Sc2Mg3Cu4 (P-3m1)
functional: r2SCAN meta-GGA
NN Cu–Cu separation: 2.47 Å
Sc–Cu nearest-neighbor distance: 2.64 Å
Mg–Cu nearest-neighbor distance: 2.67 Å

NaLi2VF6 (R3)
functional: r2SCAN+U
energy above the convex hull: 24 meV atom⁻¹
density: 3.06 g cm⁻³

AuSb<sub>2</sub>Sc (Cm)
functional: r2SCAN meta-GGA
atomic volume: 23 Å^3/atom

BaMg<sub>2</sub>Si<sub>2</sub> (I4/mmm)
functional: r2SCAN meta-GGA
shear elastic modulus: 45.2 GPa
Young's modulus E: 106 GPa
Poisson's ratio: 0.17
density: 3.37 g cm⁻³
bulk modulus under hydrostatic loading: 53.0 GPa
A^U: 0.23